We ran DFT (r2SCAN) on Sb substituting for Se in Cd3S2Se (Fdd2) (1 in 4) (remark: doubtful: the moment doesn't fit the electron count, so bands are partly filled on this k-mesh) and found that its net spin magnetisation per cell is 0.778 μB and its largest single-site spin moment (m<sub>max</sub>) is 0.242 μB.

When substitutional indium on the zinc site (site 3 of 3) in trigonal Cd<sub>4</sub>MgS<sub>8</sub>Zn<sub>3</sub> (P3m1) (16.7% In substitution) is calculated with SCAN+rVV10 (remark: doubtful: the moment doesn't fit the electron count, so bands are partly filled on this k-mesh), the net spin magnetisation per cell is 0.755 μB and the largest single-site spin moment (m<sub>max</sub>) is 0.185 μB.

We ran DFT (PBEsol) on substitutional antimony on the selenium site (next to 3 Cd and 1 Zn) in trigonal Cd<sub>2</sub>SeTe<sub>2</sub>Zn (P3m1) (1 out of 6) (remark: doubtful: the moment doesn't fit the electron count, so bands are partly filled on this k-mesh) and found that its net spin magnetisation per cell is 0.512 μB and its largest single-site spin moment (m<sub>max</sub>) is 0.064 μB.

When a neutral vacancy on the silicon sublattice in monoclinic O<sub>8</sub>Si<sub>2</sub>SnZn<sub>2</sub> (C2/m) (26-atom supercell) is calculated with DFT (PBEsol) (remark: doubtful: the moment doesn't fit the electron count, so bands are partly filled on this k-mesh), the net spin magnetisation per cell is 3.5 μB and the largest single-site spin moment (m<sub>max</sub>) is 0.707 μB.

We ran r²SCAN+D3(BJ)-ATM on substitutional tungsten on the indium site in hexagonal InO<sub>3</sub>Y (P6<sub>3</sub>cm) (1 out of 6) and found that its net spin magnetisation per cell is 1 μB and its largest single-site spin moment (m<sub>max</sub>) is 0.450 μB.

When a neutral hydrogen self-interstitial in cubic H<sub>6</sub>KRhSr (F-43m) (36-atom supercell) is calculated with TASK, the net spin magnetisation per cell is 1 μB and the largest single-site spin moment (m<sub>max</sub>) is 0.347 μB.

When a neutral vacancy on the lithium sublattice (site 5 of 5) in monoclinic Li<sub>8</sub>O<sub>16</sub>Se<sub>3</sub>Te (P2) (28-atom supercell) is calculated with DFT (PBEsol), the net spin magnetisation per cell is 1.001 μB.

We ran hybrid DFT (HSE06) on Cd substituting for Al in CsAlSe2 (Ama2) (1 in 8) and found that its net spin magnetisation per cell is 1 μB.

When a neutral vacancy on the cesium sublattice in cubic Cl<sub>6</sub>Cs<sub>2</sub>Mn (Fm-3m) (36-atom supercell) is calculated with vdW-DF-cx, the net spin magnetisation per cell is 13 μB and the largest single-site spin moment (m<sub>max</sub>) is 2.769 μB.

We ran SOGGA on a neutral vacancy on the silicon sublattice in cubic CaSiSr (F-43m) (24-atom supercell) (remark: doubtful) and found that its net spin magnetisation per cell is 0.500 μB and its largest single-site spin moment (m<sub>max</sub>) is 0.010 μB.

We ran DFT (PBEsol) on a neutral vacancy on the zinc sublattice (site 1 of 4) in rhombohedral Mg<sub>3</sub>S<sub>2</sub>Se<sub>5</sub>Zn<sub>4</sub> (R3m) (42-atom supercell) (remark: doubtful: the moment doesn't fit the electron count, so bands are partly filled on this k-mesh) and found that its net spin magnetisation per cell is 0.812 μB and its largest single-site spin moment (m<sub>max</sub>) is 0.122 μB.

When Ge substituting for Se in rock-salt MgSe (Fm-3m) (1 in 27) is calculated with r²SCAN+D3(BJ), the net spin magnetisation per cell is 2 μB and the largest single-site spin moment (m<sub>max</sub>) is 0.751 μB.

When substitutional molybdenum on the silicon site in orthorhombic CuO<sub>3</sub>Si (Pmma) (1 out of 8) is calculated with LDA+U (remark: not the ground state; doubtful), the net spin magnetisation per cell is 6 μB and the largest single-site spin moment (m<sub>max</sub>) is 0.714 μB.

We ran r²SCAN+D3(BJ)-ATM on a neutral vacancy on the potassium sublattice in cubic HK<sub>3</sub>Te (Pm-3m) (40-atom supercell) and found that its net spin magnetisation per cell is 1 μB and its largest single-site spin moment (m<sub>max</sub>) is 0.107 μB.

We ran DFT (PBEsol) on a neutral Gd vacancy in CsGdS2 (P63/mmc) (32-atom cell) (remark: doubtful: the run may have ended in a false, metastable or unconverged electronic or spin state) and found that its net spin magnetisation per cell is 49.75 μB.

When substitutional nitrogen on the oxygen site (4-fold site) in cubic O<sub>8</sub>TiZr<sub>3</sub> (P-43m) (12.5% N substitution) is calculated with optB88-vdW+U+SOC, the net spin magnetisation per cell is 1 μB, the largest single-site spin moment (m<sub>max</sub>) is 0.401 μB and the magnitude of the largest atomic orbital magnetic moment is 0.002 μB.

When substitutional tellurium on the copper site in rhombohedral β-CCuNS (1 out of 8) is calculated with r²SCAN+rVV10, the net spin magnetisation per cell is 1 μB.

We ran r²SCAN+rVV10 on Bi substituting for Ge in CdGeO3 perovskite (Pnma) (1 in 8) and found that its net spin magnetisation per cell is 0.926 μB and its largest single-site spin moment (m<sub>max</sub>) is 0.146 μB.

We ran r²SCAN+D4 on a neutral F interstitial in Ga3AlSb4 (P-4m2) (32-atom cell) and found that its net spin magnetisation per cell is 1 μB and its largest single-site spin moment (m<sub>max</sub>) is 0.322 μB.

We ran revTPSS on a neutral vacancy on the indium sublattice (site 2 of 6) in orthorhombic AsIn<sub>8</sub>P<sub>7</sub> (Amm2) (32-atom supercell) (remark: doubtful) and found that its net spin magnetisation per cell is 0.185 μB and its largest single-site spin moment (m<sub>max</sub>) is 0.016 μB.

When substitutional iridium on the vanadium site in mcbirneyite (Cu<sub>3</sub>O<sub>8</sub>V<sub>2</sub>) (1 out of 4) is calculated with r²SCAN+rVV10, the net spin magnetisation per cell is 6 μB and the largest single-site spin moment (m<sub>max</sub>) is 0.692 μB.

When substitutional tin on the antimony site in trigonal BeHSbSr (P3m1) (1 out of 9) is calculated with SCAN, the net spin magnetisation per cell is 0.993 μB and the largest single-site spin moment (m<sub>max</sub>) is 0.363 μB.

When a neutral Cs vacancy in Cs2ZnSi (Cmcm) (32-atom cell) is calculated with r²SCAN+D4 (remark: doubtful: the moment doesn't fit the electron count, so bands are partly filled on this k-mesh), the net spin magnetisation per cell is 0.839 μB and the largest single-site spin moment (m<sub>max</sub>) is 0.068 μB.

When Mn substituting for Ru (6-fold site) in Sc4Ru7Ge6 (Im-3m) (1 in 14) is calculated with DFT (PBEsol) (remark: doubtful), the net spin magnetisation per cell is 2.287 μB.